Computed values

Crystal; Case; Functional; Remark; Silicon 2p binding energy minus its average over the interior of the Si layer [eV]; Initial-state contribution to the Si 2p core-level shift relative to the mean line inside the Si [eV]; Si 2p final-state shift vs. the mean BE inside the Si layer [eV]
model structure 3 for the SiO₂-on-Si(001) system; "Si atom (bonded to 1 H at 1.47 Å and 3 O at 1.61 to 1.64 Å; 3.6 Å into the amorphous SiO2 from the interface) in a stack"; PBEsol ΔSCF on HSE06 geometries; "atoms' shifts narrowly missed their lab check; one small model of the interface; the frozen core made Si's shifts 12% too large in test molecules; includes this model's interface dipole"; 3.40; 1.11; 2.29